α-cristobalite SiO2(101) with 4.9 single silanols per nm², reaction O-Ni(acac)* + N2H4 → O-Ni(NHNH2)* + Hacac (co-reactant's ligand exchange; following O-H* + Ni(acac)2 → O-Ni(acac)* + Hacac; the grafted Ni is bonded to one O and one OH of the surface), 1.63 nm² cell | rev-vdW-DF2//r2SCAN+rVV10 (remark: r2SCAN+rVV10 missed its lab check on barriers; a spin crossing wasn't calculated) | activation barrier, largest rise from a minimum to a saddle: 1.24 eV | saddle-point energy relative to the separated reactants: -0.66 eV | E_rev‡, largest minimum-to-saddle rise: 0.15 eV | overall activation energy, largest rise from any state to a later one, with desorption included: 2.20 eV
H-terminated Si(110) (one H per surface Si atom), etch step (*Si)(*SiH)Si(OH)2 + H2O(g) + H2O(g) → (*Si)Si(OH)3 + *SiH2 + H2O(g) (H2O breaking the Si-Si chain bond, with a second H2O as the proton's relay; once the site has reacted with 1 H2O), 1.25 nm² cell | rev-vdW-DF2//r2SCAN+rVV10 (remark: r2SCAN+rVV10 missed its lab check on barriers) | E(TS) − E(adsorbed reactants): 1.85 eV | relative TS energy (separated reactants = 0): 0.88 eV | energy barrier for the back reaction from the adsorbed product complex: 1.23 eV
otherwise H-terminated Ge(110), reaction GeCl2(g) → GeCl2* (addition to dangling bonds; the Ge atom bridges the two sites) at two bonded surface atoms (bare Ge and bare Ge), 1.36 nm² cell | HSE06-D3(BJ)//r2SCAN+rVV10 with a ωB97M-V cluster correction (remark: r2SCAN+rVV10 missed its lab check on barriers; a barrierless path may exist; a lower path may exist) | surface reaction barrier from the adsorbed reactant, E_act: 0.25 eV | saddle-point energy relative to the separated reactants: -0.57 eV | barrier for the reverse reaction: 0.19 eV